First-principles data

crystal, case, functional, remark, "r(Ru–H) for the bond formed, product structure [angstrom]"
"amorphous WO3 with 4.1 OH per nm² (a model of tungsten's native oxide), carrying the product of O-H* + RuCpEt(CO)2 → O-Ru(C5H5)(CO)2* + C2H6", "reaction Ru(C5H5)(CO)2* + H2 → RuH(CO)2* + CpH, in-plane cell area 1.46 nm²", r2SCAN+rVV10, one patch of a glass that a learned potential made; the precursor's own reaction is doubtful, 1.54